At the HSE06 on r²SCAN geometries level, a Ga atom (bonded to 4 O at 1.81 to 1.86 Å) in amorphous InGaZnO_x (In/Ga/Zn molar ratio 2/1/2) (pristine structure from quench run 3) (remark: such values missed their lab check; a learned potential made the glass) shows a ⁷¹Ga quadrupole coupling C_Q (eQV_zz/h) of -13.0 MHz.